compound & case & theory & remark & harmonic wavenumber [cm-1] \\
\hline
(101) surface of α-cristobalite SiO$_2$ with 4.9 Q³ silanols/nm² & band of the O-H stretch of OH bonded to Hf (the lower in wavenumber of 2 such; one mode per cell) at the reacting site after the step Hf-O-H* + SiH(NMe2)3 → Hf-O-SiH(NMe2)2* + HNMe2 (earlier: HfCl4 binds at O-H and loses Cl as HCl, then H2O replaces the grafted group's Cl with OH, releasing HCl (three times)), 1.6 nm² cell & rev-vdW-DF2 & such values missed their lab check in r2SCAN+rVV10; the product may have lower forms & 3688 \\